| formula | space group | system | functional | remark | E_f [eV per atom] |
|---|---|---|---|---|---|
| tetragonal LaPtGe | I41md, No. 109 | - | r²SCAN | - | -1.2 |
| rhombohedral Ta3Nb3Sb2 | R32, No. 155 | superlattice with 1/1 periodicity | GGA-PBE | - | -0.2 |
| orthorhombic Sr2ZrTiO6 | Pmm2, No. 25 | - | GGA-PBEsol | - | -3.3 |
| Hf2TaNbC2N2 | R3m | 2 + 2 superlattice | PET-OMat-S (machine-learned potential) | - | -1.2 |
| monoclinic Cd4SSeTe2 | Pm, No. 6 | - | MACE-MPA-0 (machine-learned potential) | - | -0.5 |
| hexagonal FeCo2 | P-6m2, No. 187 | - | GGA-PBE | - | 0.1 |
| trigonal LiGaSe2 | P-3m1, No. 164 | - | PBE+D3 | - | -0.8 |
| monoclinic Hf2TiSnC2O2 | Pm, No. 6 | superlattice with 1/1 periodicity | GGA-PBEsol | - | -1.3 |
| LaNi2Ge2 | I4/mmm | - | vdW-DF-C09 | - | -0.7 |
| tetragonal Hf2Ti2CN | I-4m2, No. 119 | superlattice with 1/1 periodicity | DFT-LDA | - | -1.1 |
| Ta2NbVC2 | P3m1 | 2 + 2 superlattice | GGA-PBEsol | doubtful: it includes the strain energy of another functional's geometry | -0.6 |
| SbNbC2 | - | isolated sheet | PET-OMat-S+D3(BJ) (machine-learned potential) | - | 0.8 |